DFT results

compound; space group; system; measured; theory; remark; ionization potential [eV]
Ga2PBi; I-42d; (110) surface, 8.3 Å film; -; WC; -; 4.63
GaZn₂PN₄(100); I4̄; 11.1 Å thick film; -; vdW-DF2; -; 6.63
ZnSe(112̄0); R3m; 4.0 Å thick film; ZnSe (phase not stated): ionisation energy = 6.82 eV (photothreshold); GGA-PBEsol; -; 5.96
AlIn₂P₃(010); Cm; 6.1 Å thick film; -; r²SCAN; -; 5.61
Sn2PtS6; C2/m; sheet, 1 layer; -; r²SCAN+D3(BJ); -; 6.63
LaPbO2Cl; P21/m; (001) surface, 15.8 Å film; -; HSE12; -; 5.95
MnSr₂O₃Cl(100); P4/nmm; 5.8 Å thick film; -; HSE; -; 4.38
HgNaSe(010); C2/m; 13.4 Å thick film; -; GGA-PBEsol; -; 4.82
MoSc₂O₆(001); P4₂/mnm; 9.3 Å thick film; -; r²SCAN; -; 4.82
RbSb₂Se₄(001); P1̄; 9.3 Å thick film; -; HSE; -; 5.56
In₂CuAsTe₂(100); I4̄m2; 4.4 Å thick film; -; HSE; -; 4.91
SrTeO₄(001); Pbcn; 7.6 Å thick film; -; r²SCAN+D3(BJ)-ATM; -; 6.82
HgSnS₂(112̄0); P3̄m1; 5.4 Å thick film; -; HSE; -; 5.64
V₂Ca₂O₇(110); C2/m; 16.7 Å thick film; -; MS1; -; 6.88
Si(001); C2/m; H-terminated 12.5 Å slab; -; LDA; -; 4.51
NaH; Fm-3m; (001) surface, 14.3 Å film; -; HSE06@PBE; -; 4.92
Cu₂ScYO₄(112̄0); P3̄m1; 5.0 Å thick film; -; HSE; -; 4.75
Sr₅S₄Se(100); C2/m; 6.1 Å thick film; -; HSE; -; 4.00
InAlS3; Cmc21; sheet, 2 layers; -; HSE06+D3; -; 7.58
anticotunnite Li₂O(010); -; 7.7 Å thick film; -; r²SCAN+rVV10; -; 4.21
TaInBaO₅; -; slab cut parallel to the (110) plane, ~11 Å thick, indexed on the ordered crystal's axes, outermost Ba replaced by Ra; -; HSE; -; 6.08
AuCuCs₂I₆(100); I4/mmm; 16.1 Å thick film; -; r²SCAN; -; 5.88
GaIn₅Se₃S₃; Cm; ultrathin sheet, 2-layer; -; r²SCAN+D3(BJ)-ATM; doubtful; 6.05
L-Mg₂NF(001); -; 5.0 Å thick film; -; r²SCAN; -; 4.00